## LiHgBr3 in Cmc21, No. 36
r2SCAN+rVV10 results
abs(C_Q) for Hg: 212 MHz
highest-frequency Hg NQR line: 106 MHz

## InAl3N4 in Cm
DFT (r2SCAN) results
remark: signs depend on the cell's orientation
NLO coefficient d32: 1.70 pm/V
NLO coefficient d13: -1.52 pm/V
NLO coefficient d11: -0.86 pm/V
NLO coefficient d12: -0.37 pm/V
NLO coefficient d31: -0.19 pm/V
NLO coefficient d33: -0.08 pm/V

## Y2Ni2Au in Cmmm, No. 65
DFT (r2SCAN) results
V_zz(Au): -30.6 ×10²¹ V/m²
Au-site field-gradient asymmetry parameter: 0.19
abs(C_Q) for Au: 405 MHz
highest-frequency Au NQR line: 203 MHz

## Ti5TaCo6 in Immm
r2SCAN + spin-orbit coupling results
anisotropy constant K: 0.47 MJ/m³
E_MCA: 0.079 meV per magnetic atom
anisotropy field: 2.6 T
dimensionless magnetic hardness (κ): 1.70
theoretical limit of the magnetic energy product (BH)_max: 41 kJ/m³

## BiSb3Te3S3 in Cm, No. 8, n-type conduction
r2SCAN + spin-orbit coupling results
remark: The undoped crystal's own electrons and holes change the coefficient by 10 μV/K or more up to 10¹⁹ per cm³ at 600 K and up to 10¹⁹ at 900 K, and the second set's often at heavier doping and lower temperature too. Those values hang on the gap, and on giving electrons and holes the same relaxation time. r2SCAN usually makes a gap too narrow. HSE06 gives these bands a gap of 0.27 eV
largest ratio of power factor to scattering time at 300 K: 4.6 ×10¹⁰ W/(m K² s)
largest ratio of power factor to scattering time at 600 K: 17 ×10¹⁰ W/(m K² s)
largest ratio of power factor to scattering time at 900 K: 31 ×10¹⁰ W/(m K² s)

## Heusler Rh2MnAl
r2SCAN + spin-orbit coupling results
anisotropy constant K: 0.78 MJ/m³
E_MCA: 0.27 meV per magnetic atom

## Na2AgOsCl8 in P2/m, No. 10
r2SCAN+rVV10 results
V_zz(Ag): -7.29 ×10²¹ V/m²
Ag-site field-gradient asymmetry parameter: 0.18

## HfRhPdPt in Pmmm, No. 47
DFT (r2SCAN) results
V_zz(Hf): -3.32 ×10²¹ V/m²
Hf-site field-gradient asymmetry parameter: 0.60
abs(C_Q) for Hf: 270 MHz
highest-frequency Hf NQR line: 55.7 MHz

## Zr2AuGa3 in Fmmm, No. 69
DFT (r2SCAN) results
V_zz(Au): 8.33 ×10²¹ V/m²
Au-site field-gradient asymmetry parameter: 0.00
abs(C_Q) for Au: 110 MHz
highest-frequency Au NQR line: 55.1 MHz

## CsCd2F6 in P-31m, No. 162
hybrid DFT (HSE06) results
size of the largest magnetic moment inside any fluorine atomic sphere: 0.21 Bohr magnetons
size of the largest magnetic moment inside any cadmium atomic sphere: 0.10 Bohr magnetons

## Ba4PtAu2 in C2/m, No. 12
DFT (r2SCAN) results
V_zz(Pt): -5.07 ×10²¹ V/m²
Pt-site field-gradient asymmetry parameter: 0.61
V_zz(Au): -0.96 ×10²¹ V/m²
Au-site field-gradient asymmetry parameter: 0.05
abs(C_Q) for Au: 12.7 MHz
highest-frequency Au NQR line: 6.34 MHz

## Sr2InSnO6 in P21/c
hybrid DFT (HSE06) results
computed bandgap: 0.2 eV

## Y2FeIrO7 in Imma
r2SCAN+U results
V_zz(Ir): 17.9 ×10²¹ V/m²
Ir-site field-gradient asymmetry parameter: 0.43
abs(C_Q) for Ir: 353 MHz
highest-frequency Ir NQR line: 182 MHz

## Ca11Si4O18S in I4/mmm, holes
HSE06 + spin-orbit coupling results
remark: The holes are so heavy that they may hop rather than move in bands, which the calculation assumes
largest ratio of power factor to scattering time at 300 K: 5.7 ×10¹⁰ W/(m K² s)
largest ratio of power factor to scattering time at 600 K: 5.2 ×10¹⁰ W/(m K² s)
largest ratio of power factor to scattering time at 900 K: 6.7 ×10¹⁰ W/(m K² s)

## Ni0.51Ta0.49 metallic glass
DFT (r2SCAN) results
remark: a learned potential made the glass
Young's modulus: 129.401 GPa

## Ir2FeSi in P4/mmm, No. 123
r2SCAN + spin-orbit coupling results
anisotropy constant K: 0.54 MJ/m³
E_MCA: 0.18 meV per magnetic atom

## La2CrAl3 in R-3m
r2SCAN + spin-orbit coupling results
orbital contribution to the La magnetic moment with spins oriented along the c axis: -0.013 Bohr magnetons
orbital moment per La atom (M ∥ a): -0.007 Bohr magnetons

## Ti2FePd in P4/mmm
DFT (r2SCAN) results
maximum magnon propagation speed: 36 km s⁻¹

## a-Al-O-N (42.9 at.% O and 14.3 at.% N, balance Al), Cu interstitial (Cu_i), arithmetic mean over sites
DFT (r2SCAN) results
remark: the same calculation in HSE06 failed its lab check in oxides; a learned potential made the glass
trap level E_t − E_v (+2/+1): 0.24 eV
trap level E_t − E_v (+1/0): 3.15 eV
trap level E_t − E_v (0/-1): 2.82 eV
trap level E_t − E_v (+1/-1): 2.98 eV

## CsBeCrSe3 in Cmcm, No. 63
r2SCAN + spin-orbit coupling results
anisotropy constant K: 0.024 MJ/m³
E_MCA: 0.022 meV per magnetic atom

## Sr2ZnRhO6 in P21/c, No. 14, 300 K
DFT (r2SCAN) results
percent of heat-carrying phonon scattering due to four-phonon processes: 11
percentage contribution of tunneling to thermal conductivity: 23

## Ti3CoIr2 in P4/mmm, No. 123
DFT (r2SCAN) results
V_zz(Ir): -1.30 ×10²¹ V/m²
Ir-site field-gradient asymmetry parameter: 0.00

## C2H6KN4O4P in Fdd2, No. 43
r2SCAN+rVV10 results
vibrational Helmholtz free energy at 1000 K: -6 meV per atom

## SrPS4 in P-1, No. 2
r2SCAN+rVV10 shifted to the HSE06 gap results
direct absorption edge (α = 10 μm⁻¹): 4.25 eV
limiting efficiency of a 0.5-micrometre-thick solar cell based on the direct absorption spectrum: 1.0 %